First-principles data

Hf₂ZrSSe₅ (space group Cm), +2% (001) biaxial strain
functional: r²SCAN+D3(BJ)
energy relative to the unstrained cell: 8.794 meV/atom
mean in-plane stress, positive in tension: 2.737 GPa

ZrNbGe (space group I4/mmm)
functional: HLE17
density of states within about 0.4 eV of the Fermi level: 0.595 states/eV per atom

KSrSb (space group P4/nmm), on the lattice of KCaSb
functional: PBEsol
onset of strong absorption (10 per μm): 2.015 eV
reflectance at 589 nm: 31.95 %
refractive index at 589 nm: 3.497
extinction coefficient at 589 nm: 0.577
refractive index at 193 nm: 0.872
extinction coefficient at 193 nm: 1.023

Ga2CO (space group I-42d)
functional: SevenNet-0 (machine-learned potential)
remark: without LO-TO splitting
highest zone-center phonon: 691 cm-1

NaAgF₂ (space group P2₁/m)
functional: optB86b-vdW
remark: doubtful: it includes the strain energy of another functional's geometry
formation energy: -1.93 eV/atom

AlB₆N₄P₃ (space group R3m)
functional: r2SCAN
volume: 9.1 Å³/atom

MoN₂ (space group P6̄m2), +2.25% (0001) biaxial strain
functional: M11
theoretical smallest direct gap: 5.433 eV

ordered Cd₀.₅Zn₀.₅S₀.₇₅Se₀.₂₅ (space group Cmm2), uniaxial strain ε = +3.6% along [010]
functional: r²SCAN0
theoretical smallest direct gap: 3.100 eV